Calculated properties

B3LYP-D4/C-PCM with no outer waters gives [Fe(C<sub>2</sub>H<sub>4</sub>NO<sub>2</sub>)<sub>3</sub>]⁰(aq) (distorted octahedral, sextet, ligand bound by 3 amine N and 3 carboxyl O; ligand, in any protonation state: glycinate) a shortest bond length from Fe to the ligand's carboxyl O of 1.993 Å, a longest bond length from Fe to the ligand's carboxyl O of 2.015 Å, a shortest bond length from Fe to the ligand's amine N of 2.157 Å and a longest bond length from Fe to the ligand's amine N of 2.175 Å.